{"formula": "hexagonal lanthana", "sg": "P-3m1, no. 164", "case": "v_O–Al_La, charge +1, spin 1/2, on the O site with 6 La at a mean 2.73 Å, about Cs symmetry, nucleus: La with 6 O at 2.34 to 2.70 Å, with the most spin", "xc": "HSE06", "remark": "the isotropic part lacks core polarization", "¹³⁹La Fermi contact hyperfine coupling [MHz]": 233, "b(¹³⁹La) (A∥ = a_iso + 2b) [MHz]": 30.2}
{"formula": "alpha-aluminum oxide", "sg": "R-3c, no. 167", "case": "Zr_Al–La_Al, charge 0, spin 1/2, about C3 symmetry, nucleus: La with 9 O at 2.15 to 2.95 Å, part of the defect, 3.04 Å from the atom with the most spin", "xc": "HSE06", "remark": "hardly checked against measurements for such a metal; the isotropic part lacks core polarization", "¹³⁹La Fermi contact hyperfine coupling [MHz]": 2.65, "b(¹³⁹La) (A∥ = a_iso + 2b) [MHz]": 3.85}